Computed values

Task: estimate the BEEF-vdW result for cubic Co2GeHf (space group Fm-3m) (compare: mixture).
Answer: formation energy in BEEF-vdW -0.414 eV per atom, spread of the formation energy over BEEF-vdW's ensemble 0.082 eV per atom, spread of the energy above the mixture of its competing phases 52 meV per atom and share of the ensemble in which it lies below the mixture of its competing phases 21 %

Q: What does BEEF-vdW give for hexagonal CdCs2Pt3Tl4 (space group P6/mmm) (compare: mixture)?
A: The formation energy in BEEF-vdW is -0.189 eV per atom, the spread of the formation energy over BEEF-vdW's ensemble is 0.085 eV per atom, the spread of the energy above the mixture of its competing phases is 58 meV per atom and the share of the ensemble in which it lies below the mixture of its competing phases is 45 %.

Q: What does BEEF-vdW give for tetragonal Cu9Se6Tl2 (space group P422) (compare: mixture)?
A: The formation energy in BEEF-vdW is -0.147 eV per atom, the spread of the formation energy over BEEF-vdW's ensemble is 0.072 eV per atom, the spread of the energy above the mixture of its competing phases is 25 meV per atom and the share of the ensemble in which it lies below the mixture of its competing phases is 8 %.

Q: What does BEEF-vdW give for orthorhombic CN7Ti5 (space group Pmmm) (compare: mixture)?
A: The formation energy in BEEF-vdW is -1.183 eV per atom, the spread of the formation energy over BEEF-vdW's ensemble is 0.187 eV per atom, the spread of the energy above the mixture of its competing phases is 46 meV per atom and the share of the ensemble in which it lies below the mixture of its competing phases is 2 %.

Q: What does BEEF-vdW give for orthorhombic BaLuSSn (space group Cmcm) (compare: mixture)?
A: The formation energy in BEEF-vdW is -1.326 eV per atom, the spread of the formation energy over BEEF-vdW's ensemble is 0.097 eV per atom, the spread of the energy above the mixture of its competing phases is 13 meV per atom and the share of the ensemble in which it lies below the mixture of its competing phases is 0.0 %.

Task: estimate the BEEF-vdW result for hexagonal Al6TbTh2 (space group P6/mmm) (compare: mixture).
Answer: formation energy in BEEF-vdW -0.450 eV per atom, spread of the formation energy over BEEF-vdW's ensemble 0.088 eV per atom, spread of the energy above the mixture of its competing phases 46 meV per atom and share of the ensemble in which it lies below the mixture of its competing phases 35 %

Task: estimate the BEEF-vdW result for hexagonal BaCu4La (space group P6/mmm) (compare: mixture).
Answer: formation energy in BEEF-vdW -0.202 eV per atom, spread of the formation energy over BEEF-vdW's ensemble 0.130 eV per atom, spread of the energy above the mixture of its competing phases 93 meV per atom and share of the ensemble in which it lies below the mixture of its competing phases 68 %

Experimentally, CsN3 (I4/mcm) has a formation enthalpy of -2.4 kcal/mol (298 K).
Q: What does BEEF-vdW give for tetragonal cesium azide (space group I4/mcm) (compare: mixture)?
A: The formation energy in BEEF-vdW is -0.158 eV per atom, the spread of the formation energy over BEEF-vdW's ensemble is 0.094 eV per atom, the spread of the energy above the mixture of its competing phases is 49 meV per atom and the share of the ensemble in which it lies below the mixture of its competing phases is 36 %.

Task: estimate the BEEF-vdW result for tetragonal BaPtZn (space group P4/nmm) (compare: structure).
Answer: formation energy in BEEF-vdW -0.679 eV per atom, spread of the formation energy over BEEF-vdW's ensemble 0.176 eV per atom, spread of the energy above the lower structure in its try's report 45 meV per atom and share of the ensemble in which it lies below the lower structure in its try's report 8 %

Q: What does BEEF-vdW give for hexagonal C11W12Zn (space group P-6m2) (compare: mixture)?
A: The formation energy in BEEF-vdW is -0.083 eV per atom, the spread of the formation energy over BEEF-vdW's ensemble is 0.145 eV per atom, the spread of the energy above the mixture of its competing phases is 4 meV per atom and the share of the ensemble in which it lies below the mixture of its competing phases is 0.0 %.